First-principles data

Formula & Case & Functional & Remark & Result \\
\hline
SiMe2(NMe2)2 adsorbed on fluorinated rutile SnO2(110), with 4.7 terminal F and 4.7 bridging F per nm² & coverage 0.78 per nm², intact & r2SCAN+rVV10 & the gap nearly closes, so it's sensitive to the cell and method & Ec^nl contribution to E_ads -0.53 eV \\
F2 adsorption complex on clean Al(111) & coverage 0.91 per nm², reacted: split into 2 × F (on Al), 1 F-F bond opened & r2SCAN+rVV10 & - & Ec^nl contribution to E_ads -0.05 eV \\
NO adsorbed at a hydroxylated wurtzite ZnO(0001) surface bearing 5.6 OH in bridging sites per nm² & coverage 0.92 per nm², intact & r2SCAN+rVV10 & a self-trapped state could be lower; the gap nearly closes, so it's sensitive to the cell and method; the slab has an unscreened polarization field; a bond of the surface opens & Ec^nl contribution to E_ads -0.15 eV; change in zero-point energy upon adsorption 0.10 eV; highest normal-mode wavenumber of the adsorbate in the harmonic approximation 1531 1/cm \\